Calculated properties

Crystal  System  Method  Remark  Ar Bader charge [e]  Maximum displacement d_max of any glass atom [Å]  Glass strain energy [eV]  Residual deformation energy of the host after guest removal [eV]
LaAlO₃ with an amorphous structure  one Ar atom, at one cell's bottleneck, in a ring of 4 Al, 2 La and 6 O atoms, centred 1.13 Å from the nearest atom of the undisturbed glass, closest contact Ar to O 2.59 Å, at the transition state  r2SCAN+rVV10  a learned potential made the glass; bonds of the glass change  -0.05  2.07  2.53  0.80